First-principles data

Mo4IrRhCo2 (P4/mmm), 1 + 1 superlattice / PET-OMat-S (machine-learned potential) / G_VRH: 114.4 GPa / E_VRH: 298.6 GPa / νH: 0.305 / vL (polycrystal): 5.860 km s⁻¹ / transverse wave speed cT in a polycrystalline solid: 3.104 km s⁻¹ / elastic Debye temperature θD: 429.3 K
GaLaTe2 (Pmn2_1, #31) / MS-PBEl / computed energy band gap: 1.33 eV
Nb2CoIrNi8 (P-4m2), 1 + 1 superlattice / r²SCAN / net spin moment: 0.35 Bohr magnetons per atom
ordered PbSi2.5Ge2.5 (P-1, #2), superlattice with 2/2 periodicity / PET-OMat-S (machine-learned potential) / mean atomic volume: 24.9 Å³ per atom